Calculated properties

At the rev-vdW-DF2//r2SCAN+rVV10 level, Hf(NMe2)4 adsorbed on Si0.5Ge0.5(100)-(2×1), with one Cl on each dimer atom (coverage 0.82 × 10¹⁴ cm⁻², molecular state) (remark: not checked against measurements; one random arrangement of the alloy; at best metastable, as a reacted form is lower in r2SCAN+rVV10) shows an adsorption energy, negative when adsorption is favourable of -0.49 eV. According to PBEsol on rescaled r2SCAN geometries, (111) cleavage through a layer of substitutional Ir on Cu sites in copper in Fm3̄m (4.52 Ir atoms/nm² (1 per 4 primitive surface cells), charge-neutral supercell, cleaved between atomic layers 2.06 Å apart) (remark: the same calculation in r2SCAN missed its lab check) has a change in relaxed cleavage energy per iridium atom (energy of segregation from the crystal to the cleaved surface, negative means embrittlement) of 0.32 eV and a relaxed (W_sep − W_sep,pure)/W_sep,pure of 7.0 %.